compound, symmetry, system, theory, remark, result
"Cl-adsorbed GaAs(110) (θ = 3.0 Cl/nm², initially adsorbate-free surface)", -, simulation cell with a 1.35 nm² cross-section parallel to the surface, r2SCAN+rVV10, "a rebuilt layer, which a real surface needn't reach", "initial mean Bader charge on lifted surface Ga with 2 bonds to added Cl 0.68 e; average Bader atomic charge after the modification, for lifted surface Ga bonded to 2 of the added Cl 1.12 e; mean bond length before surface treatment for the retained back bonds to arsenic of a lifted surface gallium atom binding 2 added Cl 2.417 angstrom; ⟨d(Ga–As)⟩ after modification (unbroken back bonds, lifted surface Ga bound to 2 added Cl) 2.475 angstrom"
titanium mononitride (TiN), "Fm-3m, cubic", "(100) cleavage through a layer of substitutional Cu on Ti sites, Cu at 2.79 atoms per nm² = 1 per 4 primitive cells of the plane, no net charge, fracture between atomic planes spaced 2.12 Å, Ti+N-terminated on both sides", r2SCAN, -, decohesion stress at 0.25 Å opening without atomic relaxation 27.0 GPa; decohesion stress at 0.38 Å opening without atomic relaxation 29.1 GPa; decohesion stress at 0.45 Å opening without atomic relaxation 28.9 GPa; decohesion stress at 0.65 Å opening without atomic relaxation 25.3 GPa; decohesion stress at 0.9 Å opening without atomic relaxation 18.6 GPa; decohesion stress at 1.4 Å opening without atomic relaxation 8.35 GPa
"second transition state in the aqueous cleavage of the Sn-O bond of Sn(OH)3-OGa(OH)2(H2O) (a cluster model of an oxide of In, Ga, Zn or Sn, such as IGZO or ITO) by oxalic acid", -, "3 further explicit waters, etchant at 1 mol/L, a path on which the metal first binds the new group; at this point: Sn-O forms", ωB97M-V/SMD//B3LYP-D4, -, Wiberg bond order of the Sn–O bond being formed 0.10
reaction Rh(acac)(cod)* → Rh(cyclo[CH2CH2CHCHCH2CHCHCH])(acac)* + H* on Rh(211) precovered with 7.9 NH per nm², -, "1.78 nm² cell, acac: acetylacetonate, cod: 1,5-cyclooctadiene", RPBE//rev-vdW-DF2, "the surface itself rearranges; the reactant is unbound in this method, so this means little", activation energy from the adsorbed reactant 1.69 eV
diamond cubic Si, Fd-3m, "Au on Si's site next to Se on Si's site, charge +2, spin 1/2, about Cs symmetry, nucleus: Si with 4 Si at 2.34 to 2.37 Å, 6.08 Å from the atom with the most spin, mean of 2 alike", HSE06, -, site spin magnetisation (Voronoi-cell integration) 0.035 electrons; site-projected net spin of s character (PAW sphere) 0.002 electrons; atomic p spin population ρp (PAW sphere) 0.013 electrons; d-orbital spin population in the atom's PAW sphere 0.002 electrons
conversion of In(OH)2(NHInF2(H2O))(H2O) into In(OH)2(NH2)(H2O) and InF2(OH)(H2O) by reaction with H2O in water, -, "in pure water, 1 M undissociated molecules, continuum solvation only", ωB97M-V/C-PCM//B3LYP-D4, checked against only a few measurements, Gibbs free energy change for the reaction at 25 °C 14.7 kJ mol⁻¹
H2O adsorbed on Mo(110) already carrying 5.3 Cl adatoms per square nanometre, -, 1.12 nm² of surface per periodic cell, rev-vdW-DF2, -, shortest adsorbate-to-substrate O–Mo bond distance 2.27 angstrom; intra-adsorbate O–H bond length 0.98 angstrom
N_O+H near the a-SiO2/a-InGaZnO4 interface (model 2), -, 1.5 Å from interface 1 on the amorphous InGaZnO4 side, HSE06, one site in one model; includes a wider rearrangement of the stack; a lower state of another sort isn't counted; an unsure charge correction; the passivant doesn't stay bonded at the defect; a nearby site is lower; its depth differs with its charge; not checked against measurements, "passivation reaction energy at the midgap Fermi level of amorphous InGaZnO4, chemical potential set by H2 molecules (negative if exothermic) -1.46 eV"
"InGaZnO4 (amorphous, surface OH: 6.9 nm⁻²)", -, "band of the O-H stretch of hydrogen-bonded OH bonded to Ga and In (one mode per cell) at the reacting site after the step O-SiH3* + H2O → O-SiH2(OH)* + H2 (earlier: SiH3(NiPr2) binds at O-H and loses NiPr2 as HNiPr2), cell covering 1.2 square nanometres", r2SCAN+rVV10, "one small patch, and a learned potential made the glass; the product may have lower forms", "average bond length for the stretching mode 0.990 angstrom; k∥ (Cartesian, interatomic, along the bond) 36.8 eV/Å²; length of the H···O hydrogen bond 1.73 angstrom"
trinickel silicide (Ni3Si), "Pm-3m, cubic", "P interstitial defect (P(i)), alternative low-energy site, P coordinated by 8 Ni and 2 Si, 1.01 Å from the nearest ideal Ni position, with host Ni displaced off-lattice", r2SCAN+rVV10 on rescaled r2SCAN geometries, "not checked against measurements; the small cell strains the interstitial, raising its energy", "E − E_ref (no ZPE, ref. = most stable site in r2SCAN, with P adjacent to 6 Ni + 2 Si) 0.04 eV"
the gas-phase protolysis PtHCl(CO)2 + H2 → PtH2(CO)2 + HCl, -, -, PW6B95-D3(BJ)//ωB97X-D3(BJ), the same calculation in ωB97M-V missed its lab check on transition metals' reaction enthalpies, ΔrH(298 K) 35.7 kJ mol⁻¹
bare MgO(100), -, "ordered monolayer of the phosphonic acid C6H7O3P (R-PO(OH)2 → RPO3H* + H*, R = phenyl, H* on a surface anion), 3.79 molecules per nm², 2 per cell", rev-vdW-DF2, "not checked against measurements; protons moved, so the layer isn't quite the equation's product; the molecules pull a cation off the surface, and may etch it", "monolayer formation energy per molecule from the uncoated substrate and the vapor (negative values favorable) -2.82 eV; ΔE_rxn per unit area (vs uncoated surface + gas, negative if exothermic) -10.7 eV/nm²"
hydroxylated α-Al2O3(0001) surface with 15.3 bridging OH groups per nm², -, "Cl atom (in Cl4Si2; bonded to Si) of the adsorbed product of the step O-H* + O-Si(SiCl3)Cl2* → (O)2Si(SiCl3)Cl* + HCl (earlier: Si2Cl6 binds at O-H and loses Cl as HCl; SiCl3 = trichlorosilyl), adsorbed at a surface density of 0.73 × 10¹⁴ per cm²", r2SCAN ΔSCF on r2SCAN+rVV10 geometries, "its lab check passed, but had no case like this; the product may have lower forms", binding energy Eb of the chlorine 2p3/2 level with respect to the vacuum level of the surface without adsorbates (calibrated to one measured line) 203.57 eV
bilayer of α-In2Se3-type Ga2Te3 (fourfold side down) on α-In2Se3-type Ga2Te3 (fourfold side up) in AcBbA CbBaC stacking, -, "stacking listed bottom to top, anions in uppercase", LDA, "not checked against measurements; rough, as the gap is nearly or fully closed; a layer's own planes slip at some shifts, so it may keep its form only by symmetry; a layer's own planes begin to slip between the stable stackings", energy relative to AcBbA BaAcB stacking -10.44 meV per unit cell
clean Ge(100)-p(2×2) buckled-dimer surface after addition of 6.3 HCl per nm², -, "recoil ejection of GeHCl2 from the surface, outward momentum normal to the surface imparted to the entire GeHCl2 moiety, attached via 1 Ge–Ge bond with its Ge lying 1.80 Å beneath the topmost atom, 1.28 nm² simulation cell, 0 K", PBEsol on r2SCAN geometries, the same calculation in r2SCAN missed its lab check on differences between elements' cohesive energies, energy cost of removing a neutral GeHCl2 group with both fragment and surface held rigid 2.35 eV
"Ta-doped β-Ga2O3 (C2/m, 8.33% of Ga sites substituted, 3.2×10²¹ cm⁻³)", -, "neutral dopant in a periodic supercell, site coordinated by 6 O, undoped r2SCAN lattice parameters, Cs site symmetry, without SOC", HSE06 on r2SCAN geometries, "not checked against measurements; unreliable, as the coarse k-mesh may polarize the carriers falsely; dopant states pin the Fermi level, so the carrier count is an estimate", total spin moment per impurity 1.34 μB; magnetisation projected onto the Ta atom 0.96 μB; mag. moment on the atoms bonded to Ta -0.01 μB